Crystal	Space group	Case	Functional	Remark	Result
Nb2MoReTe8	P3m1	-	MS0	doubtful: the cells may be in different spin or electronic states, so their differences needn't come from the stated change	density of states within about 0.4 eV of the Fermi energy 0.446 states/eV per atom; spin polarisation of the electronic states near the Fermi level -11.08 %
ZrNbCAs	No. 156	-	r2SCAN	-	density of states within about 0.4 eV of the Fermi energy 0.298 states/eV per atom
intermetallic La6TiNbBi10	No. 162	+1% biaxial strain in the (0001) plane, other dimensions held	PBEsol	-	density of states within about 0.4 eV of the Fermi energy 0.589 states/eV per atom; average in-plane stress (tensile positive) 1.338 GPa
Ni4Cu5Al3	P3m1	-	SOGGA	-	density of states within about 0.4 eV of the Fermi energy 0.479 states/eV per atom
W6Si3C2N	No. 3	-0.5% biaxial strain in the (001) plane	r2SCAN-L	-	density of states within about 0.4 eV of the Fermi energy 0.477 states/eV per atom
LaMnPtGe2	I-4m2	-3% biaxial strain in the (001) plane, other dimensions held	HSE06	-	density of states within about 0.4 eV of the Fermi energy 0.245 states/eV per atom; highest spin moment of any atom 4.079 μ_B
MnH2	I4/mmm	at 15 GPa	MS-B86bl	not the ground state	density of states within about 0.4 eV of the Fermi energy 0.392 states/eV per atom; highest spin moment of any atom 2.421 μ_B
Ti3VSiC2	Cmcm	-	WC	-	density of states within about 0.4 eV of the Fermi energy 0.465 states/eV per atom
C12H16Cl2AuN4O2	No. 2	-	rVV10	doubtful: a missing or small moment may come from starting with too little spin, or none	density of states within about 0.4 eV of the Fermi energy 0.074 states/eV per atom
intermetallic HfZrCu2Ga2	No. 187	-0.5% uniaxial strain along [0001]	optB88-vdW	-	density of states within about 0.4 eV of the Fermi energy 0.674 states/eV per atom
La3InN2 (lanthanum indium nitride)	No. 194	-	r2SCAN	-	density of states within about 0.4 eV of the Fermi energy 0.628 states/eV per atom
Ir7Ge2Si2	No. 156	-	r2SCAN	-	density of states within about 0.4 eV of the Fermi energy 0.511 states/eV per atom
intermetallic MnNi2	No. 12	-	N12	-	density of states within about 0.4 eV of the Fermi energy 1.212 states/eV per atom; highest spin moment of any atom 2.914 μ_B
Al4B3N3As4	R3m	-	r2SCAN	-	density of states within about 0.4 eV of the Fermi energy 0.193 states/eV per atom
Al3B3N4As2	No. 156	-	LDA	-	density of states within about 0.4 eV of the Fermi energy 0.096 states/eV per atom
Sc3Ti3FeBiSb	No. 190	-	r2SCAN	-	density of states within about 0.4 eV of the Fermi energy 0.702 states/eV per atom; spin polarisation of the electronic states near the Fermi level 25.80 %; highest spin moment of any atom 2.244 μ_B; energy relative to the ordered P-6 structure 1.415 meV atom⁻¹
Nb3Si5C8	P3m1	+2.4% uniaxial strain along [1-100], other dimensions held	r2SCAN	-	density of states within about 0.4 eV of the Fermi energy 0.322 states/eV per atom; elastic strain energy 8.227 meV atom⁻¹; applied uniaxial stress (σ > 0 for tension) 9.244 GPa
Cd5HgO6 (cadmium mercury oxide)	No. 12	+0.8% biaxial strain in the (001) plane	optB88-vdW	-	density of states within about 0.4 eV of the Fermi energy 0.303 states/eV per atom; elastic strain energy 1.073 meV atom⁻¹; average in-plane stress (tensile positive) 1.593 GPa
SrLaAg2Si2	Pmma	-	PBEsol+D3(BJ)	-	density of states within about 0.4 eV of the Fermi energy 0.570 states/eV per atom
Ca3Fe2O5Cl2	No. 139	-	PBEsol	-	density of states within about 0.4 eV of the Fermi energy 0.425 states/eV per atom; spin polarisation of the electronic states near the Fermi level -40.76 %; highest spin moment of any atom 2.744 μ_B
NbSnS4	Pmmn	-	HSE06+D3(BJ)	-	density of states within about 0.4 eV of the Fermi energy 0.265 states/eV per atom
intermetallic Zr2TiV6Mn3	No. 71	+1% uniaxial strain along [001]	r2SCAN	-	density of states within about 0.4 eV of the Fermi energy 1.008 states/eV per atom; elastic strain energy 0.984 meV atom⁻¹; applied uniaxial stress (σ > 0 for tension) 2.101 GPa
In7PBi4Sb2	No. 160	-	PBEsol	-	density of states within about 0.4 eV of the Fermi energy 0.124 states/eV per atom
intermetallic Au8Cd3	No. 12	on the lattice of Au8Ag3	r2SCAN	-	density of states within about 0.4 eV of the Fermi energy 0.269 states/eV per atom